Sm5Ir3 [P4/ncc, no. 130] by r2SCAN => E_form -0.78 eV atom⁻¹
Bi4SiSe7 [P-3m1, no. 164] by r2SCAN+rVV10 => E_form -0.33 eV atom⁻¹